Formula & Case & Theory & Remark & C_Q(⁶⁷Zn) [MHz] & Quadrupole asymmetry parameter η \\
\hline
amorphous 4:2:3 indium-gallium-zinc oxide & Zn atom (bonded to 4 O at 1.89 to 2.10 Å), defect-free, quenched sample 3 & r2SCAN & such values missed their lab check; a learned potential made the glass & -25.4 & 0.73 \\